| Crystal | System | Method | Remark | Result |
|---|---|---|---|---|
| otherwise H-terminated Si(110) | band of the Si-Cl stretch of Cl bonded to Si (one mode per cell) at the reacting site before the step SiH2Cl* → SiH* + HCl(g) (at two bonded surface atoms (Si-SiH2Cl and Si-H)), cell area 1.3 nm² | DFT (PBEsol) | - | mean length of the stretching bonds 2.073 Å |
| β-Si3N4(0001) with 6.0 NH2 and 6.0 NH per nm² | band of the antisymmetric N-H stretch of NH2 bonded to Hf and Si (mixed with the N-H stretch of weakly hydrogen-bonded NH bonded to two Si; one mode per cell) at the reacting site after the step N-H* + Hf(NMe2)4 → N-Hf(NMe2)3* + HNMe2, 1.5 nm² cell | rev-vdW-DF2 | the product may have lower forms | mean length of the stretching bonds 1.026 Å |
| OH-terminated α-cristobalite SiO₂(101) with 4.9 single Si-OH groups per nm² | band of the O-H stretch of weakly hydrogen-bonded OH bonded to Si (the higher in wavenumber of 2 such; one mode per cell) at the reacting site before the step O-HfCl3* + NH3 → O-HfCl2(NH2)* + HCl (earlier: HfCl4 binds at O-H and loses Cl as HCl), cell area 1.6 nm² | r²SCAN+rVV10 | - | mean length of the stretching bonds 0.963 Å; Cartesian force constant between the bond's two atoms (along the bond) 49.5 eV/Å²; hydrogen-bond length from H to O 2.48 Å |